Nb6SnSb [No. 200] / r²SCAN / W_ad on MgO(001) (r2SCAN): 1.20 J/m² / W_ad/W_coh on MgO(001) (r2SCAN): 0.29
CaBi2 [No. 63] / r²SCAN / W_ad on MgO(001) (r2SCAN): 0.21 J/m² / γ_int with MgO(001) (r²SCAN): 1.24 J/m² / W_ad/W_coh on MgO(001) (r2SCAN): 0.30